{"compound": "bare NiSi (010) substrate (Pnma axes, b < a, c)", "system": "surface Ni atom (bonded to H and 4 Si, and to B of the adsorbate; 0.3 Å above the adsorbate-free surface's top heavy atom; one of 2 alike) beside intact adsorbed B2H6, coverage 0.89 × 10¹⁴ cm⁻²", "method": "PBEsol ΔSCF on r2SCAN+rVV10 geometries", "remark": "its lab check passed, but had no case like this; the thin slab distorts; the surface is metastable, as it has a lower form; at best metastable, as a reacted form is lower; a bond of the surface opens", "Ni 2p3/2 CLS relative to the substrate component [eV]": -0.70}